Calculated properties

Calculations on a neutral Au vacancy in Sc3Au2CuZn3 in P31m (27-atom cell, from the pure elements) with BEEF-vdW (remark: doubtful: it includes the strain energy of another functional's geometry) yield an energy of formation of 1.72 eV.

Calculations on Luᵢ (q = 0) in YLuS₃ in Cmcm, #63 (30-atom supercell, referenced to the pure elements) with hybrid DFT (HSE06) (remark: doubtful: it includes the strain energy of another functional's geometry) yield an energy of formation of 2.64 eV.

Calculations on Vac_O (q = 0) (site 1 of 3) in InWO₄F in C2/m, #12 (42-atom supercell, referenced to the pure elements) with hybrid DFT (HSE06) yield an energy of formation of 4.59 eV.

With MACE-MPA-0 (machine-learned potential), we obtain for Ga_As (q = 0) (site 3 of 3) in Ga₆AlAs₇ in R3, #146 (42-atom supercell, referenced to the pure elements) an energy of formation of 1.46 eV.

Calculations on Cu_Ir (q = 0) in IrCu₇ in Fm3̄m, #225 (supercell of 32 atoms, under copper-rich conditions) with hybrid DFT (HSE06) (remark: doubtful: it includes the strain energy of another functional's geometry) yield an energy of formation of -0.06 eV.

With DFT (r2SCAN), we obtain for Vac_Zr (q = 0) (site 1 of 2) in ZrTiN₂ in P3̄m1, #164 (48-atom supercell, referenced to the pure elements) an energy of formation of 2.70 eV.

With DFT (r2SCAN), we obtain for Oᵢ (q = 0) in MgPt₅Ag₂ in C2/m, #12 (32-atom supercell, referenced to the pure elements) an energy of formation of 0.98 eV.

Calculations on Cᵢ (q = 0) in ScRh₄Ga₃ in Pmmm, #47 (32-atom supercell, referenced to the pure elements) with DFT (PBEsol) yield an energy of formation of 3.49 eV.

Calculations on a neutral W vacancy in W4Mo in I4/m (25-atom cell, W-rich) with PET-OMat-S (machine-learned potential) yield an energy of formation of 3.25 eV.

With r²SCAN+rVV10, we obtain for Mgᵢ (q = 0) in MgNiF₅ in C2/c, #15 (28-atom supercell, referenced to the pure elements) (remark: not the ground state; doubtful: it includes the strain energy of another functional's geometry) an energy of formation of -7.99 eV.

Calculations on Vac_Rh (q = 0) in Sr₂Rh₃Sn in R3̄m, #166 (24-atom supercell, referenced to the pure elements) with hybrid DFT (HSE06) (remark: doubtful: it includes the strain energy of another functional's geometry) yield an energy of formation of 1.27 eV.

With N12, we obtain for Vac_S (q = 0) (site 2 of 3) in La₃CdAlS₇ in P6₃, #173 (24-atom supercell, referenced to the pure elements) (remark: doubtful: it includes the strain energy of another functional's geometry) an energy of formation of 2.55 eV.

Calculations on Vac_Cs (q = 0) in CsTlIn₂I₄ in P2/m, #10 (32-atom supercell, referenced to the pure elements) with WC (remark: doubtful: it includes the strain energy of another functional's geometry) yield an energy of formation of 3.28 eV.

With DFT (PBEsol), we obtain for a neutral Bi vacancy in Hf6PtBi in Pm-3 (32-atom cell, from the pure elements) an energy of formation of 3.45 eV.

With DFT (r2SCAN), we obtain for Se_Sn (q = 0) in Ca₂SnSe₄ in Cmmm, #65 (28-atom supercell, referenced to the pure elements) an energy of formation of 2.12 eV.

Calculations on Vac_Pt (q = 0) (next to 4 Se and 2 Te) in Pt₅S₂Se₆Te₂ in Cm, #8 (30-atom supercell, referenced to the pure elements) with r²SCAN+D3(BJ)-ATM+SOC (remark: doubtful: it includes the strain energy of another functional's geometry) yield an energy of formation of 2.76 eV.

With hybrid DFT (HSE06), we obtain for a neutral Pd vacancy in RuPt6Pd in P4/mmm (32-atom cell, from the pure elements) (remark: doubtful: it includes the strain energy of another functional's geometry) an energy of formation of 1.04 eV.

Calculations on a neutral Ge vacancy (next to 3 Au and 1 Ge) in Ba4Au5Ge3 in Cm (36-atom cell, from the pure elements) with DFT (PBEsol) yield an energy of formation of 1.35 eV.

Calculations on Pt_Zn (q = 0) (5-fold site) in Sr₂Pt₄Zn₃Ga in P4̄m2, #115 (30-atom supercell, referenced to the pure elements) with hybrid DFT (HSE06) (remark: doubtful: it includes the strain energy of another functional's geometry) yield an energy of formation of 0.61 eV.

With optB86b-vdW, we obtain for Naᵢ (q = 0) in KNa₂Ag₃P₂ in R3̄m, #166 (32-atom supercell, referenced to the pure elements) (remark: doubtful: it includes the strain energy of another functional's geometry) an energy of formation of 1.02 eV.

Calculations on a neutral Au-on-Zn antisite in RuAuZn2 in P4/mmm (32-atom cell, from the pure elements) with PET-MAD-S 1.6 (machine-learned potential) yield an energy of formation of 1.49 eV.

Calculations on Hᵢ (q = 0) in TaSi₂C₃ in I4̄m2, #119 (30-atom supercell, referenced to the pure elements) with DFT (r2SCAN) yield an energy of formation of 0.40 eV.

With DFT (r2SCAN), we obtain for Vac_La (q = 0) in La₃Y₂Sn₃ in P6₃/mcm, #193 (32-atom supercell, referenced to the pure elements) an energy of formation of 2.73 eV.

With rSCAN, we obtain for a neutral Ge-on-Sn antisite (site 1 of 3) in SnGe in P-6m2 (36-atom cell, Ge-rich) (remark: doubtful: it includes the strain energy of another functional's geometry) an energy of formation of 0.20 eV.

With DFT (PBEsol), we obtain for a neutral Cu interstitial in K2AcLaS4 in P2/m (32-atom cell, from the pure elements) an energy of formation of 1.90 eV.

Calculations on Vac_F (q = 0) (site 3 of 3) in TiGaF₅ in C2/c, #15 (28-atom supercell, referenced to the pure elements) with DFT (r2SCAN) (remark: doubtful: it includes the strain energy of another functional's geometry) yield an energy of formation of 4.07 eV.

With DFT (LDA), we obtain for Vac_Ni (q = 0) (14-fold site) in Ru₂CoNi₂Al₅ in P4mm, #99 (40-atom supercell, referenced to the pure elements) (remark: doubtful: it includes the strain energy of another functional's geometry) an energy of formation of 1.66 eV.

Calculations on Cᵢ (q = 0) in Ba₈Sr₆Ir in R3̄, #148 (30-atom supercell, referenced to the pure elements) with hybrid DFT (HSE06) (remark: doubtful: it includes the strain energy of another functional's geometry) yield an energy of formation of 1.41 eV.

With MACE-MPA-0 (machine-learned potential), we obtain for Oᵢ (q = 0) in CdO in Fm3̄m, #225 (supercell of 32 atoms, under oxygen-rich conditions) an energy of formation of 1.18 eV.

Calculations on a neutral S-on-Te antisite in Mo2SSe2Te in R3m (24-atom cell, from the pure elements) with vdW-DF3-opt2 (remark: doubtful: it includes the strain energy of another functional's geometry) yield an energy of formation of -1.54 eV.

Calculations on a neutral Zn-on-Sb antisite in Rh4Zn3Sb in I4/mmm (32-atom cell, from the pure elements) with DFT (PBEsol) yield an energy of formation of 0.29 eV.

With HSE06+D3(BJ), we obtain for Liᵢ (q = 0) in TeSe₂ in C2, #5 (supercell of 24 atoms, under tellurium-rich conditions) (remark: doubtful: it includes the strain energy of another functional's geometry) an energy of formation of -0.80 eV.